First-principles data

| Crystal | Case | Functional | Remark | Isotropic hyperfine parameter a for zirconium-91 [MHz] |
|---|---|---|---|---|
| monoclinic zirconium dioxide | H-O pair (H(i)–O(i)), charge 0, spin 1/2, about C1 symmetry, nucleus: Zr with 7 O at 2.04 to 2.30 Å, 2.22 Å from the atom with the most spin | PBEsol on HSE06 geometries | this charge is never the stable one; the isotropic part is numerically unsure by about 3 MHz; the isotropic part lacks core polarization | 6.55 |